| Compound | System | Method | Remark | Stable charge state throughout the Si band gap [e] |
|---|---|---|---|---|
| H interstitial near the SiO2–Si(110) interface | depth of 5.2 Å in amorphous SiO2 from interface 2, 1 O neighbor(s) in charge state +1, 1 Si neighbor(s) in charge state -1 | r2SCAN | one site in one model; shallow levels aren't counted; its depth differs with its charge | 1 |
| V_O near the interfaces of a HfO2/SiO2 bilayer on Si(001) | Si(001)/a-SiO2 interface 1, upper Si face, 2.2 Å inside the SiO2, site with 2 nearest-neighbor Si | r2SCAN | one site in one model; shallow levels aren't counted | 0.00 |